- rhombohedral Pt$_{3}$Te$_{2}$ (R32): PET-OMat-S (machine-learned potential) single-crystal elastic constant C44 27.14 GPa, Poisson's ratio (Hill) 0.367, v$_{L}$ (polycrystal) 3.425 km/s, S-wave velocity of the polycrystalline material 1.570 km/s, Debye temperature from elastic wave velocities 188.8 K
- tetragonal CdAl$_{8}$ (I4/mmm): r2SCAN meta-GGA volume 16.7 Å³/atom
- Rh2NiCuAl4 (Amm2): HSE06 hybrid DFT density of states within about 0.2 eV of the Fermi energy 0.265 states/eV per atom
- monoclinic BaCa$_{5}$O$_{6}$ (C2/m): r2SCAN meta-GGA (remark: doubtful) electron effective mass 0.56 m_e
- orthorhombic In$_{4}$P$_{2}$NSb (Pmm2): r2SCAN meta-GGA density ρ 5.529 g cm⁻³, nearest-neighbor distance averaged over all atoms 2.407 Å, cell parameter a 4.110 Å, b 8.376 Å, lattice parameter c 5.731 Å, average of the 4 shortest interatomic distances from the N site 2.256 Å
- monoclinic Nb$_{2}$TaSiGe$_{5}$ (C2): r2SCAN meta-GGA density of states within about 0.2 eV of the Fermi energy 0.356 states/eV per atom
- Fe6GeSn (P4/mmm): PBEsol+DMFT largest local d moment surviving at long times in the paramagnet 2.398 μ_B, largest instantaneous d-shell moment m$_{inst}$ 2.636 μ_B
- TaWIr3Co3 (Amm2), at 10 GPa: PET-OMat-S (machine-learned potential) volume 13.1 Å³/atom
- orthorhombic ZrNbRu$_{2}$Co$_{2}$ (Imm2), lattice fixed to that of TiNbRu$_{2}$Co$_{2}$: r2SCAN meta-GGA density of states within about 0.2 eV of the Fermi energy 1.041 states/eV per atom
- monoclinic CsRbI$_{2}$O$_{6}$ (Pm): mBJ electron effective mass 0.65 m_e
- PdAu2In (P3m1), -0.75% uniaxial strain along [11-20]: r2SCAN meta-GGA density of states within about 0.2 eV of the Fermi energy 0.358 states/eV per atom, mean Fermi speed 7.662 10⁵ m/s, strain energy E$_{s}$ -0.140 meV atom⁻¹, uniaxial normal stress (compression negative) 0.136 GPa
- tetragonal Ti$_{4}$Ru$_{5}$Al (P4/mmm): r2SCAN meta-GGA volume 14.2 Å³/atom